Computed values

Within r²SCAN+rVV10, the reaction HfCp(NMe2)3 → C11H22HfN3* + H* (by C-H scission; HfCp(NMe2)3 = (cyclopentadienyl)tris(dimethylamido)hafnium) at a full inhibitor layer of hexafluoroacetylacetone (enol) (bound by Hhfac → C5HO2F6* + ½ H2; 2.0 per nm²) on bare W(110) slab (1.48 nm² supercell) is found to have a Bader charge of the reacting W atom at the transition state of 0.22 e, a Bader charge of the reacting C atom at the transition state of 0.53 e and a Bader charge of the reacting H atom at the transition state of -0.22 e.